Calculated properties

## Fe(111) surface [#225], 7.9 Å film
DFT (PBEsol) results
density of states within about 0.2 eV of the Fermi energy: 1.411 states/eV per atom
near-E_F spin polarization: 9.27 %
largest single-site spin moment (m_max): 1.641 μ_B

## MoIr3(111) surface [#221], 4.4 Å film
DFT (PBE) results
density of states within about 0.2 eV of the Fermi energy: 0.991 states/eV per atom

## TiPtSe2Te2 [Pm]
r²SCAN+D3(BJ) results
density of states within about 0.2 eV of the Fermi energy: 0.136 states/eV per atom

## In2PAs [R-3m]
DFT (PBE) results
density of states within about 0.2 eV of the Fermi energy: 0.529 states/eV per atom
mean Fermi velocity ⟨v_F⟩: 6.873 10⁵ m/s

## C2As2Te [#164], freestanding sheet, 1 layer
r²SCAN+D3(BJ) results
density of states within about 0.2 eV of the Fermi energy: 0.238 states/eV per atom

## CuAu-type NaBi(110) surface, 9.6 Å film
r²SCAN+rVV10 results
density of states within about 0.2 eV of the Fermi energy: 0.385 states/eV per atom

## PtCu(110) surface [#99], 3.9 Å film
DFT (PBE) results
remark: doubtful
density of states within about 0.2 eV of the Fermi energy: 0.966 states/eV per atom

## Cr, slab cut parallel to the (001) plane, about 10 Å thick
WC results
remark: doubtful
density of states within about 0.2 eV of the Fermi energy: 1.240 states/eV per atom